DFT results

YSn3, (111) film, about 11 Å thick by rev-vdW-DF2 (remark: doubtful) => density of states N(E) averaged over approximately EF ± 0.2 eV 0.631 states/eV per atom
tetragonal Co1 P2 Sr1 V1 (I-4m2, tetragonal), (100) surface, 3.8 Å thick film by PBEsol => density of states N(E) averaged over approximately EF ± 0.2 eV 1.047 states/eV per atom, spin polarization P close to the Fermi level -4.94 %, highest spin moment of any atom 1.229 μB
hexagonal As1 Rh1 Sc1 (P-62m, hexagonal) by r2SCAN => density of states N(E) averaged over approximately EF ± 0.2 eV 0.703 states/eV per atom
orthorhombic Al6 Co1 Rh2 Ru3 (Immm, orthorhombic), (001) surface, 18.8 Å thick film by WC => density of states N(E) averaged over approximately EF ± 0.2 eV 0.453 states/eV per atom
Al1 Ir1 La1, (010)-oriented slab, about 8 Å thick, orientation given in the ordered crystal's axes, with gallium in place of the outermost aluminum by MS0 => density of states N(E) averaged over approximately EF ± 0.2 eV 0.703 states/eV per atom
monoclinic Ni2 Zr5 (C2/c, monoclinic), (001) surface, 9.3 Å thick film by r²SCAN+rVV10 => density of states N(E) averaged over approximately EF ± 0.2 eV 1.083 states/eV per atom
tetragonal Mg5 Ni1 (P4/mmm, tetragonal) by MVS => density of states N(E) averaged over approximately EF ± 0.2 eV 0.349 states/eV per atom
monoclinic Mn1 Pd1 Te4 (C2/m, monoclinic), (010) surface, 8.0 Å thick film by HLE17 => density of states N(E) averaged over approximately EF ± 0.2 eV 0.491 states/eV per atom, spin polarization P close to the Fermi level 27.33 %, highest spin moment of any atom 4.023 μB
hexagonal Au1 Ga1 Sc1 (P63/mmc, hexagonal) by LDA => density of states N(E) averaged over approximately EF ± 0.2 eV 0.659 states/eV per atom
rhombohedral As2 Ga4 In1 Sb3 (R3m, rhombohedral) by rMS-RPBEl => density of states N(E) averaged over approximately EF ± 0.2 eV 0.027 states/eV per atom
rhombohedral In1 Mg5 (R32, rhombohedral), (10-10) surface, 9.5 Å thick film by MS1 => density of states N(E) averaged over approximately EF ± 0.2 eV 0.427 states/eV per atom
Pt4Ag5 (I4/mmm), (110) surface, 12.0 Å film by r2SCAN => density of states N(E) averaged over approximately EF ± 0.2 eV 0.586 states/eV per atom
GeSi8C (R3m) by optB88-vdW => density of states N(E) averaged over approximately EF ± 0.2 eV 0.053 states/eV per atom
monoclinic Mo1 Se4 Ta1 (Pm, monoclinic), two-dimensional (2D) nanosheet, 1L by rVV10 => density of states N(E) averaged over approximately EF ± 0.2 eV 0.626 states/eV per atom
Cu4 Ru1 Y5, (110)-oriented slab, ca. 7 Å thick, outermost copper exchanged for silver by r2SCAN => density of states N(E) averaged over approximately EF ± 0.2 eV 0.785 states/eV per atom
PtPb2 (I4/mcm), (100) surface, 10.5 Å film by PBEsol => density of states N(E) averaged over approximately EF ± 0.2 eV 0.647 states/eV per atom